{"compound": "B26N27Rh", "space_group": "Cm", "method": "r²SCAN+rVV10", "bulk modulus [GPa]": 140}
{"compound": "Cu6InGe", "space_group": "Pmm2", "method": "DFT-PBEsol", "shear modulus [GPa]": 47, "Young's modulus [GPa]": 127}
{"compound": "ordered PbZr0.625Ti0.375O3", "space_group": "Pm", "system": "Ni_Zr center", "method": "r²SCAN, against HSE06's band edges", "defect's acceptor level, above the valence-band top [eV]": 0.69, "defect's deepest level, from the nearer band edge [eV]": 1.17, "peak of the defect's emission [eV]": 1.35, "defect's classical barrier to capture [eV]": 0.42}
{"compound": "ZnMnSnO4", "space_group": "P4122", "method": "r²SCAN+U", "bulk modulus [GPa]": 154}
{"compound": "Ba2Bi2O5", "space_group": "P2_1/c", "method": "r²SCAN, at 0 K, by one route", "spontaneous polarisation [μC/cm²]": 0}
{"compound": "AlSbTeZn", "space_group": "R3m", "system": "element: Al", "method": "the Bethe-Salpeter equation for an X-ray absorption spectrum (on r²SCAN's bands)", "cross-section at the first peak of the Al K edge by the Bethe-Salpeter equation [Mb]": 0.43}
{"compound": "NaO48Rh8Sr7Te8", "space_group": "C2", "method": "DFT-r2SCAN", "formation energy [eV/atom]": -1.6}
{"compound": "ordered Cd0.25Zn0.75S", "space_group": "P-43m", "method": "r²SCAN+rVV10", "formation energy [eV/atom]": -0.9}
{"compound": "clinopyroxene MgGeO3", "space_group": "C2/c", "method": "r²SCAN+U, scaled to measurement", "energy of Mn²⁺'s emission from r2SCAN+U [eV]": 1.83}
{"compound": "C36FeSi35", "space_group": "P3m1", "method": "DFT-r2SCAN", "volume [Å³/atom]": 10}
{"compound": "CsO6SbTe", "space_group": "Imma", "method": "DFT-r2SCAN", "flatness of the equilibrium shape": 1, "elongation of the equilibrium shape": 1.05}
{"compound": "SrNi2Pt3", "space_group": "P6/mmm", "method": "DFT-r2SCAN", "volume [Å³/atom]": 17}